monoclinic Cu2Ag2Pd3 (space group C2/m) | PBEsol+DMFT | largest local d moment surviving at long times in the paramagnet 0.013 μ_B | largest instantaneous d-electron local moment 0.577 μ_B | ratio of the quasiparticle effective mass to the band mass 1.016
PuCoC2 (space group Amm2) | DFT (r2SCAN) | D(E) averaged from about 0.2 eV below to about 0.2 eV above EF 0.610 states/eV per atom | Fermi velocity averaged over the Fermi surface 1.006 10⁵ m/s | spin polarization near EF 79.74 % | maximum local spin moment 4.550 μ_B
tetragonal MnHfSb (space group P4/nmm) | r²SCAN+rVV10 (remark: doubtful: it includes the strain energy of another functional's geometry) | ΔHf -0.22 eV per atom
FeCo5Ge3 (space group P63/mcm) | EV93 | D(E) averaged from about 0.4 eV below to about 0.4 eV above EF 0.940 states/eV per atom | spin polarization near EF -30.56 % | maximum local spin moment 2.517 μ_B
trigonal ordered Ba0.5Sr0.5Sc2O4 (space group P-31m) | DFT (r2SCAN) | theoretical smallest direct gap 4.718 eV
hexagonal MoTaCN (space group P63mc), 25% unlike-species pairs, P3m1 ordering | DFT (r2SCAN) | theoretical VBM–CBM gap 0.00 eV
tetragonal Ru3Hf5 (space group P4/mmm) | WC | D(E) averaged from about 0.2 eV below to about 0.2 eV above EF 0.703 states/eV per atom
SrCuS2 (space group Cmcm) | DFT (r2SCAN) | ΔHf -1.32 eV per atom
tetragonal Sc4CSb2 (space group I4/mmm) | hybrid DFT (HSE06) | stiffness matrix element C33 192.2 GPa | stiffness matrix element C44 25.76 GPa | Hill-averaged Poisson ratio 0.271 | vL (polycrystal) 5.441 km/s | isotropic aggregate VS 3.052 km/s | Debye temperature derived from elastic moduli 367.8 K
cubic WCa3O6 (space group Fm-3m), under 3 GPa pressure | DFT-LDA | directional harmonic mean hole mass ⟨1/mh*⟩⁻¹ 1.419 m0
monoclinic PtCo2Fe3Mn2 (space group C2/m), uniaxial ε_[001] = +3.6%, ε⊥ = 0 | DFT (PBEsol) (remark: doubtful) | ΔE vs. the undeformed cell 12.23 meV per atom
hexagonal Au2Ni7 (space group P-62m) | DFT (PBEsol) | D(E) averaged from about 0.2 eV below to about 0.2 eV above EF 1.900 states/eV per atom | spin polarization near EF -80.47 % | GH 26.03 GPa | isotropic Young's modulus in the Voigt–Reuss–Hill (VRH) scheme 74.78 GPa | stiffness matrix element C11 244.2 GPa | stiffness matrix element C12 218.7 GPa
monoclinic Sn2VTiS8 (space group P2/m), +1% (001) biaxial strain | r²SCAN+D3(BJ) | largest S–ligand distance in the first coordination shell 2.574 Å | perpendicular strain ε⊥ along the (001) normal -0.371 %
rhombohedral SrGe2P2 (space group R-3m), uniaxially strained by -0.75% along [0001] | r²SCAN+rVV10 | cell volume per atom 21.7 Å3/atom
trigonal Sn3Ge2Si7 (space group P3m1), +1% (11-20) biaxial strain | GFN1-xTB (tight binding) | cell volume per atom 25.0 Å3/atom
monoclinic CuNpS2 (space group P21/c) | OFR2 | maximum local spin moment 3.784 μ_B
monoclinic B6As5Sb (space group Cm), -2% (001) biaxial strain | HSE12s | theoretical smallest direct gap 1.792 eV
orthorhombic Al3Ni3PtCo (space group Amm2), +0.5% (010) biaxial strain | DFT (r2SCAN) | largest Al–ligand distance in the first coordination shell 2.798 Å | perpendicular strain ε⊥ along the (010) normal -0.344 %
hexagonal IrSb (space group P63mc) | hybrid DFT (HSE06) | theoretical VBM–CBM gap 0.00 eV
monoclinic TiOF2 (space group C2/c) | DFT (r2SCAN) | cell volume per atom 12.9 Å3/atom
tetragonal In3Sb2As (space group I-4m2) | DFT (PBEsol) | ΔHf -0.10 eV per atom
rhombohedral AlRuO3 (space group R-3) | hybrid DFT (HSE06) | magnetic moment per atom 0.20 μB per atom
hexagonal Bi2PtLa2 (space group P63/mmc) | DFT (r2SCAN) | ΔHf -1.17 eV per atom
GaAl4BSb6 (space group P3m1) | DFT (r2SCAN) | ΔHf -0.06 eV per atom